First-principles data

PbTaTi$_{2}$ (P4/mmm) / DFT-r2SCAN / states at the Fermi level per eV per atom of its element (Ti 3d): 0.80 / states at the Fermi level per eV per atom of its element (Ta 5d): 0.52 / states at the Fermi level per eV per atom of its element (Pb 6s): 0.010 / states at the Fermi level per eV per atom of its element (Pb 6p): 0.19
Cd$_{2}$HgF$_{6}$ (P4$_{2}$/mnm) / r2SCAN shifted to the HSE06 gap / refractive index at 589 nm (across c): 1.59 / refractive index at 589 nm (along c): 1.62
RhHgAgF$_{6}$ (P$\bar{3}$1c) / DFT-r2SCAN / electron density of states mass: 0.69 m_e / effective density of conduction states at 300 K: 1.5e+19 per cm³ / distance to the next conduction band: 1.04 eV / hole mass: 3.9 m_e / hole density of states mass: 7.3 m_e / effective density of valence states at 300 K: 4.9e+20 per cm³
PaTl$_{4}$Se$_{4}$ (C2/m) / r2SCAN+rVV10 shifted to the HSE06 gap / refractive index at 589 nm (along b): 2.93 / refractive index at 589 nm (at 59° from c): 3.00 / refractive index at 589 nm (at 28° from a): 3.04
C$_{6}$H$_{6}$AgBF$_{4}$N$_{4}$ (Pc) / r2SCAN+rVV10 / distance to the next valence band: 0.13 eV
Sm$_{2}$NdK$_{3}$S$_{6}$ (C2/m) / r2SCAN+rVV10 shifted to the HSE06 gap / refractive index at 589 nm (perpendicular to the ab plane): 2.18 / refractive index at 589 nm (along a): 2.33 / refractive index at 589 nm (along b): 2.33
SnHfS$_{3}$ (Pnma) / r2SCAN with spin–orbit coupling / r2SCAN gap with the coupling: 1.28 eV
RhPtTe$_{4}$ (P2/m) / r2SCAN+rVV10 / states at Fermi level with spin-orbit coupling: 0.26 per eV per atom
Nb$_{2}$PuK$_{3}$O$_{9}$ (P$\bar{3}$m1) / r2SCAN+U / field gradient Vzz (Nb): 0.71 ×10²¹ V/m² / field gradient's asymmetry (Nb): 0.02 / quadrupole coupling size (Nb): 5.50 MHz / highest NQR line (Nb): 0.917 MHz
Sn$_{4}$CaSr$_{3}$O$_{12}$ (Pm) / DFT-r2SCAN / elastic constant (C11): 268 GPa / elastic constant (C12): 112 GPa / elastic constant (C13): 112 GPa / elastic constant (C22): 277 GPa / elastic constant (C23): 101 GPa / elastic constant (C33): 269 GPa
Ir$_{2}$K$_{3}$H$_{9}$ (P6$_{3}$/mmc) / r2SCAN with spin–orbit coupling / valence spin splitting: 0.00 meV / valence spin splitting coefficient α: 0.00 eV Å / conduction spin splitting: 0.00 meV / conduction spin splitting coefficient α: 0.00 eV Å
HfZn8 (I4/mmm) / DFT-r2SCAN (remark: elastically unstable) / elastic constant (C11): 111 GPa / elastic constant (C12): 117 GPa / elastic constant (C13): 76.2 GPa / elastic constant (C33): 153 GPa / elastic constant (C44): 53.9 GPa / elastic constant (C66): 40.4 GPa
C$_{14}$H$_{12}$O$_{10}$Pb$_{2}$S$_{2}$ (P2$_{1}$/c) / r2SCAN+rVV10 / hole mass (at 14° from the normal to the ab plane): 1.5 m_e / hole mass (at 14° from a): 5.1 m_e / hole mass (along b): 45 m_e
V$_{2}$NaKO$_{6}$ (C2/c) / DFT-r2SCAN / electron effective mass: 15.00 m_e
WPbF$_{5}$ (C2/c) / r2SCAN+U / energy above hull: 26 meV/atom / density: 6.53 g/cm³
Ag$_{3}$Ca$_{4}$F$_{12}$ (Im$\bar{3}$) / DFT-r2SCAN (remark: metallic, and in good metals electrons carry most of the heat) / bulk over shear modulus: 3.31 / longitudinal sound speed: 5.05 km/s / transverse sound speed: 2.34 km/s / mean sound speed: 2.64 km/s / Debye temperature: 311 K / minimum lattice thermal conductivity: 0.85 W/(m K)
MoSrF$_{7}$ (P2$_{1}$) / r2SCAN+U / mean Bader charge (Sr): 1.78 e / mean Bader charge (Mo): 2.99 e / mean Bader charge (F): -0.68 e
MgZrN2 (I41/amd) / DFT-r2SCAN / distance to the next valence band: 0.00 eV
SnAlPt$_{6}$ (P4/mmm) / DFT-r2SCAN / colour CIELAB (L*): 83 / colour CIELAB (a*): 0.00 / colour CIELAB (b*): -2 / colour CIELAB (C*): 2
Ca2Ir4ZnGe3 (P-4m2) / DFT-r2SCAN / formation energy: -0.67 eV/atom
CuPt$_{4}$Mg$_{2}$Si$_{3}$ (P$\bar{4}$m2) / DFT-r2SCAN / mean Bader charge (Mg): 1.65 e / mean Bader charge (Pt): -1.63 e / mean Bader charge (Cu): 0.13 e / mean Bader charge (Si): 1.03 e
YMgAl (P-62m) / DFT-r2SCAN / reflectance (450 nm): 56 % / reflectance (550 nm): 64 % / reflectance (633 nm): 61 % / reflectance (650 nm): 62 %
Zn$_{4}$ZrHf$_{3}$ (P4/mmm) / DFT-r2SCAN / interband ε2 (3 eV): 14 / interband ε2 (5 eV): 7.3
Rh$_{3}$Hf$_{5}$ (P4/mmm) / DFT-r2SCAN / electrons outside the atoms per formula unit: 0.46